Computed values

formula; space group; system; functional; result
MgGeAs2; I-42d; Ti substituting for Mg, 1 in 8; DFT-HSE06; "lattice constant a 5.968 Å; c-axis length 11.11 Å; ⟨d⟩ from the doped site to its 4 NNs 2.597 Å; atomic volume change ΔΩ/Ω0 0.068 %"
trigonal NbW3Se4Te4; P3m1; gallium incorporated on the tungsten sublattice (site 2 of 3), site fraction 1/9; r²SCAN+rVV10; "lattice constant a 3.484 Å; c-axis length 27.14 Å; ⟨d⟩ from the doped site to its 6 NNs 2.780 Å; atomic volume change ΔΩ/Ω0 1.668 %"
rhombohedral Ga5Al3N4P4; R3m; -; DFT-r2SCAN; "lattice constant a 3.509 Å; c-axis length 69.55 Å"
C49 TiSi2; Cmcm; Cd substituting for Si (12-fold site), 1 in 20; DFT-r2SCAN; "lattice constant a 3.551 Å; b 13.58 Å; c-axis length 3.603 Å; ⟨d⟩ from the doped site to its 12 NNs 2.821 Å; atomic volume change ΔΩ/Ω0 2.043 %"
orthorhombic Ba2CdAsBi; Cmc2_1; -; DFT-HSE06; "lattice constant a 4.782 Å; b 17.75 Å; c-axis length 8.554 Å; volumetric mass density 6.137 g/cc; ⟨dNN⟩ 3.037 Å; shortest interatomic contact 2.801 Å"
cubic K2HfTeO6; Fm-3m; tantalum incorporated on the hafnium sublattice, site fraction 1/4; DFT-r2SCAN; "lattice constant a 8.026 Å; ⟨d⟩ from the doped site to its 6 NNs 1.997 Å; atomic volume change ΔΩ/Ω0 0.695 %"
4H-SiC; -; silver incorporated on the silicon sublattice (site 1 of 2), doped with 25% silver; DFT-r2SCAN; "lattice constant a 3.087 Å; c-axis length 10.89 Å; ⟨d⟩ from the doped site to its 4 NNs 2.166 Å; atomic volume change ΔΩ/Ω0 8.746 %"
trigonal Ga3N2P; P31m; -; DFT-r2SCAN; "lattice constant a 5.905 Å; c-axis length 5.587 Å"
hexagonal RbCdCO3F; P-6c2; cesium incorporated on the rubidium sublattice, site fraction 1/6; DFT-r2SCAN; "lattice constant a 5.245 Å; c-axis length 9.158 Å; ⟨d⟩ from the doped site to its 9 NNs 3.037 Å; atomic volume change ΔΩ/Ω0 1.369 %"
hexagonal CaNb6Sn6; P6/mmm; aluminum incorporated on the tin sublattice (site 2 of 3), site fraction 1/18; DFT-r2SCAN; "lattice constant a 5.781 Å; c-axis length 9.702 Å; ⟨d⟩ from the doped site to its 6 NNs 2.917 Å; atomic volume change ΔΩ/Ω0 -0.455 %"
monoclinic CdZn7S6Te2; Cm; antimony incorporated on the tellurium sublattice (next to 1 Cd and 3 Zn), site fraction 1/4; DFT-r2SCAN; "lattice constant a 13.93 Å; b 7.779 Å; c-axis length 6.584 Å; ⟨d⟩ from the doped site to its 4 NNs 2.568 Å; atomic volume change ΔΩ/Ω0 -0.312 %"
tetragonal Ti2Ni; I4/mmm; -; DFT-r2SCAN; "lattice constant a 2.992 Å; c-axis length 9.680 Å; volumetric mass density 5.919 g/cc; ⟨dNN⟩ 2.605 Å; shortest interatomic contact 2.605 Å"
melilite-type Sr2MnGe2O7; -; nitrogen incorporated on the oxygen sublattice (site 2 of 3), site fraction 1/28; DFT-r2SCAN; "lattice constant a 8.269 Å; c-axis length 5.327 Å; d_avg (doped site to nearest atom) 1.738 Å; atomic volume change ΔΩ/Ω0 -0.102 %"
rhombohedral BaCa2Mg2Sn2; R-3m; silver incorporated on the magnesium sublattice, site fraction 1/8; DFT-r2SCAN; "lattice constant a 5.077 Å; c-axis length 29.17 Å; ⟨d⟩ from the doped site to its 6 NNs 3.048 Å; atomic volume change ΔΩ/Ω0 -0.344 %"
CsRbTlSb; Imm2; -; DFT-HSE06; "lattice constant a 4.645 Å; b 6.377 Å; c-axis length 12.07 Å; volumetric mass density 5.058 g/cc; ⟨dNN⟩ 3.424 Å; shortest interatomic contact 2.988 Å"
IrCo5Ni; I4mm; -; DFT-PBEsol; "lattice constant a 2.531 Å; c-axis length 24.12 Å; volumetric mass density 11.73 g/cc; ⟨dNN⟩ 2.453 Å; shortest interatomic contact 2.424 Å"
wurtzite ZnSe; -; silver incorporated on the zinc sublattice, site fraction 1/18; DFT-r2SCAN; "lattice constant a 4.006 Å; c-axis length 6.597 Å; ⟨d⟩ from the doped site to its 4 NNs 2.584 Å; atomic volume change ΔΩ/Ω0 0.742 %"
cubic MgGa5O8; F-43m; nitrogen incorporated on the oxygen sublattice (next to 4 Ga), doped with 12.5% nitrogen; DFT-r2SCAN; "lattice constant a 8.343 Å; ⟨d⟩ from the doped site to its 4 NNs 1.931 Å; atomic volume change ΔΩ/Ω0 -3.120 %"
cubic CaZnSn; F-43m; -; DFT-r2SCAN; "lattice constant a 6.662 Å; volumetric mass density 5.037 g/cc; ⟨dNN⟩ 2.885 Å; shortest interatomic contact 2.885 Å"
YAgSeTe; Cmm2; -; DFT-r2SCAN; "lattice constant a 9.458 Å; b 10.37 Å; c-axis length 4.423 Å"
tetragonal GaAl2N3; I-4m2; -; DFT-HSE06; "lattice constant a 3.121 Å; c-axis length 13.20 Å; volumetric mass density 4.280 g/cc; ⟨dNN⟩ 1.900 Å; shortest interatomic contact 1.890 Å"
Bi4As2S3; P-3m1; Te substituting for As, 1 in 8; r²SCAN+D3(BJ); "lattice constant a 4.152 Å; c-axis length 16.10 Å; ⟨d⟩ from the doped site to its 6 NNs 3.122 Å; atomic volume change ΔΩ/Ω0 1.634 %"
hexagonal Sc3GaO; P6_3/mmc; tin incorporated on the gallium sublattice, site fraction 1/6; DFT-r2SCAN; "lattice constant a 6.152 Å; c-axis length 5.117 Å; ⟨d⟩ from the doped site to its 12 NNs 3.119 Å; atomic volume change ΔΩ/Ω0 1.190 %"
triclinic W2Mo2STe7; P1; bismuth incorporated on the tellurium sublattice (site 6 of 7), site fraction 1/14; r²SCAN+rVV10; "lattice constant a 3.494 Å; b 6.066 Å; c-axis length 14.47 Å; ⟨d⟩ from the doped site to its 3 NNs 2.863 Å; atomic volume change ΔΩ/Ω0 0.087 %"
monoclinic CdZn2O3; Cc; nitrogen incorporated on the oxygen sublattice (site 1 of 3), site fraction 1/18; DFT-r2SCAN; "lattice constant a 5.756 Å; b 10.11 Å; c-axis length 5.734 Å; ⟨d⟩ from the doped site to its 4 NNs 2.023 Å; atomic volume change ΔΩ/Ω0 0.076 %"
tetragonal Mg2CuAl; P4mm; zinc incorporated on the magnesium sublattice (next to 1 Al, 4 Cu and 8 Mg), site fraction 1/16; DFT-r2SCAN; "lattice constant a 2.984 Å; c-axis length 7.619 Å; ⟨d⟩ from the doped site to its 13 NNs 2.937 Å; atomic volume change ΔΩ/Ω0 -1.447 %"
Mn3Sn2Se2; R-3m; Sb substituting for Sn (12-fold site), 1 in 8; DFT-PBEsol; "lattice constant a 5.407 Å; c-axis length 14.03 Å; ⟨d⟩ from the doped site to its 12 NNs 2.986 Å; atomic volume change ΔΩ/Ω0 0.250 %"
Ga6AlN7; R3m; Si substituting for N (site 1 of 7), 4.76% Si; DFT-r2SCAN; "lattice constant a 3.198 Å; c-axis length 55.28 Å; ⟨d⟩ from the doped site to its 4 NNs 2.244 Å; atomic volume change ΔΩ/Ω0 3.739 %"
triclinic Li4MoO5; P-1; selenium incorporated on the oxygen sublattice (site 1 of 5), site fraction 1/20; DFT-HSE06; "lattice constant a 5.278 Å; b 5.381 Å; c-axis length 7.659 Å; ⟨d⟩ from the doped site to its 6 NNs 2.406 Å; atomic volume change ΔΩ/Ω0 9.686 %"
monoclinic Zr5Ru; C2/m; titanium incorporated on the zirconium sublattice (13-fold site), site fraction 1/30; DFT-r2SCAN; "lattice constant a 10.98 Å; b 3.313 Å; c-axis length 7.369 Å; ⟨d⟩ from the doped site to its 13 NNs 3.145 Å; atomic volume change ΔΩ/Ω0 -0.764 %"
monoclinic Sn2Ge6Se3Te5; Pm; gallium incorporated on the germanium sublattice (site 3 of 6), doped with 8.33% gallium; DFT-r2SCAN; "lattice constant a 4.441 Å; b 4.152 Å; c-axis length 24.25 Å; ⟨d⟩ from the doped site to its 6 NNs 3.034 Å; atomic volume change ΔΩ/Ω0 -0.896 %"
clinopyroxene MgGeO3; C2/c; gold incorporated on the magnesium sublattice (site 1 of 2), site fraction 1/8; DFT-r2SCAN; "lattice constant a 9.693 Å; b 9.149 Å; c-axis length 5.171 Å; ⟨d⟩ from the doped site to its 6 NNs 2.286 Å; atomic volume change ΔΩ/Ω0 3.403 %"